Calculated properties

crystal, system, functional, result
[PO4]³⁻ anion in water, "singlet, tetrahedral structure", B3LYP-D4/C-PCM with no outer waters, bond length from P to oxo 1.558 Å
aqueous-phase [PO(OH)3], "singlet, tetrahedral structure", B3LYP-D4/C-PCM with no outer waters, bond length from P to oxo 1.471 Å; shortest bond length from P to hydroxide 1.580 Å; longest bond length from P to hydroxide 1.585 Å